Calculated properties

At the MACE-MPA-0 (machine-learned potential) level, Zn5S3Se2 in R3m (+3% biaxial strain in the (10-10) plane) shows an energy relative to the unstrained cell of 13.55 meV/atom and a mean in-plane stress, positive in tension of 3.255 GPa.
According to EAM (force field), orthorhombic TiMoAl4 in Amm2 ((010) biaxial strain, ε = -1%) (remark: doubtful: it relaxed to a cell whose proportions differ from the given one's by over 8%) has an energy relative to the unstrained cell of 0.588 meV/atom and a mean in-plane stress, positive in tension of -0.556 GPa.
At the PBEsol level, rhombohedral ScInGa2O6 in R3 ((0001) biaxial strain, ε = -1.5%) shows an energy relative to the unstrained cell of 6.324 meV/atom and a mean in-plane stress, positive in tension of -6.047 GPa.
According to SevenNet-l3i5 (machine-learned potential), perovskite-type YRh3B ((110) biaxial strain, ε = +4.5%) has an energy relative to the unstrained cell of 40.50 meV/atom and a mean in-plane stress, positive in tension of 9.691 GPa.
According to PET-OMAD-S (machine-learned potential), rhombohedral Cd6Se5Te in R3 (+3% [0001] uniaxial strain) has an energy relative to the unstrained cell of 4.621 meV/atom and a uniaxial stress, positive in tension of 1.749 GPa.
At the CHGNet 0.3.0 (machine-learned potential) level, cubic BaSrTi2O6 in Fm-3m (+3% [111] uniaxial strain) shows an energy relative to the unstrained cell of 7.621 meV/atom and a uniaxial stress, positive in tension of 6.429 GPa.
At the PET-OMAD-S (machine-learned potential) level, rhombohedral W3MoO12 in R-3 ((11-20) biaxial strain, ε = +2%) shows an energy relative to the unstrained cell of 1.875 meV/atom and a mean in-plane stress, positive in tension of 2.934 GPa.
According to PET-OMat-S (machine-learned potential), a nanosheet of Zn2In2S5 (under an in-plane biaxial strain of +3%) has an energy relative to the unstrained cell of 12.64 meV/atom and a mean in-plane stress, positive in tension of 4.378 N/m.
At the MACE-MPA-0 (machine-learned potential) level, tetragonal WGe2 in I4/mmm (+1.5% [001] uniaxial strain) shows an energy relative to the unstrained cell of 3.077 meV/atom and a uniaxial stress, positive in tension of 4.100 GPa.
According to PBEsol, tetragonal Hg5Se4Te in I-4m2 (+1.5% strain along [100], no Poisson relaxation) has an energy relative to the unstrained cell of 1.501 meV/atom and a uniaxial stress, positive in tension of 1.095 GPa.
At the PET-OMAD-S (machine-learned potential) level, monoclinic Ga4P2SbAs in Cm ((001) biaxial strain, ε = -1.2%) shows an energy relative to the unstrained cell of 2.609 meV/atom and a mean in-plane stress, positive in tension of -1.505 GPa.
According to PET-MAD-S 1.6 (machine-learned potential), YInN2 in P4/mmm (+2% uniaxial strain along [110], other dimensions held) has an energy relative to the unstrained cell of 4.675 meV/atom and a uniaxial stress, positive in tension of 5.212 GPa.
At the PET-OMat-S (machine-learned potential) level, monoclinic CdZnMo2O8 in P2 (+1.6% biaxial strain parallel to (100), zero out-of-plane strain) shows an energy relative to the unstrained cell of 4.276 meV/atom and a mean in-plane stress, positive in tension of 3.280 GPa.
According to PET-MAD-S 1.6 (machine-learned potential), hexagonal Ti4AlN3 in P63/mmc (-1.2% [11-20] uniaxial strain) has an energy relative to the unstrained cell of 1.718 meV/atom and a uniaxial stress, positive in tension of -4.022 GPa.
According to PBEsol+D3(BJ)+U, trigonal CdZnSSe in P3m1 ((0001) biaxial strain, ε = -1.5%) has an energy relative to the unstrained cell of 3.750 meV/atom and a mean in-plane stress, positive in tension of -1.640 GPa.
According to GFN1-xTB (tight binding), monoclinic Ga5AlAs6 in Cm ((001) biaxial strain, ε = -0.5%) has an energy relative to the unstrained cell of 0.370 meV/atom and a mean in-plane stress, positive in tension of -0.509 GPa.
At the r2SCAN level, hexagonal H4NF in P63mc ((0001) biaxial strain, ε = +1%) shows an energy relative to the unstrained cell of 0.196 meV/atom and a mean in-plane stress, positive in tension of 0.321 GPa.
According to PBEsol+D3(BJ), orthorhombic Cu3AsS4 ((001) biaxial strain, ε = +0.8%) has an energy relative to the unstrained cell of 1.073 meV/atom and a mean in-plane stress, positive in tension of 1.263 GPa.
According to PBE, rhombohedral Ga5PAs4 in R3m ((0001) biaxial strain, ε = +2%) has an energy relative to the unstrained cell of 7.935 meV/atom and a mean in-plane stress, positive in tension of 2.757 GPa.
At the PBEsol level, orthorhombic Ta3NbSe16I2 in F222 (+2% [001] uniaxial strain) shows an energy relative to the unstrained cell of 1.205 meV/atom and a uniaxial stress, positive in tension of 0.776 GPa.
According to r2SCAN, rhombohedral CdZnO2 in R3m (+3% biaxial strain parallel to (10-10), zero out-of-plane strain) has an energy relative to the unstrained cell of 20.98 meV/atom and a mean in-plane stress, positive in tension of 7.589 GPa.
At the SevenNet-0 (machine-learned potential) level, orthorhombic CoNi2Si6 in Immm (+1.5% biaxial strain parallel to (001), zero out-of-plane strain) shows an energy relative to the unstrained cell of 5.676 meV/atom and a mean in-plane stress, positive in tension of 4.475 GPa.
According to CHGNet 0.3.0 (machine-learned potential), trigonal GaAlN2 in P3m1 ((0001) biaxial strain, ε = -0.5%) has an energy relative to the unstrained cell of 0.604 meV/atom and a mean in-plane stress, positive in tension of -1.639 GPa.
At the PET-OMAD-S (machine-learned potential) level, orthorhombic MgZnO2 in Pmmn (+3.6% strain along [001], no Poisson relaxation) shows an energy relative to the unstrained cell of 10.83 meV/atom and a uniaxial stress, positive in tension of 9.640 GPa.
According to PET-OMat-S (machine-learned potential), orthorhombic SrRuO3 in Imma ((001) biaxial strain, ε = +0.75%) has an energy relative to the unstrained cell of 1.138 meV/atom and a mean in-plane stress, positive in tension of 1.944 GPa.
At the Stillinger-Weber (force field) level, monoclinic Cd2ZnSSe2 in Cm ((100) biaxial strain, ε = -2%) shows an energy relative to the unstrained cell of 7.563 meV/atom and a mean in-plane stress, positive in tension of -2.451 GPa.
At the PBEsol+SOC level, NaCl-type LaN ((001) biaxial strain, ε = +3%) shows an energy relative to the unstrained cell of 21.50 meV/atom and a mean in-plane stress, positive in tension of 6.151 GPa.
According to GFN1-xTB (tight binding), monoclinic GeSi4 in Cm ((100) biaxial strain, ε = +1%) has an energy relative to the unstrained cell of 2.174 meV/atom and a mean in-plane stress, positive in tension of 1.536 GPa.
According to PBE+D3(BJ), monoclinic SnPtS4 in P2/m (+1% biaxial strain parallel to (100), zero out-of-plane strain) has an energy relative to the unstrained cell of 2.569 meV/atom and a mean in-plane stress, positive in tension of 2.008 GPa.
According to PBEsol, rhombohedral Ag2Li2Ta3NbO12 in R3 ((0001) biaxial strain, ε = +0.8%) has an energy relative to the unstrained cell of 0.817 meV/atom and a mean in-plane stress, positive in tension of 1.728 GPa.
At the MACE-MPA-0 (machine-learned potential) level, rock-salt HfC in Fm-3m ((110) biaxial strain, ε = -3%) shows an energy relative to the unstrained cell of 47.45 meV/atom and a mean in-plane stress, positive in tension of -20.93 GPa.
According to MEAM (force field), tetragonal MnFeNi6 in P4/mmm (+3% [001] uniaxial strain) has an energy relative to the unstrained cell of 4.381 meV/atom and a uniaxial stress, positive in tension of 4.203 GPa.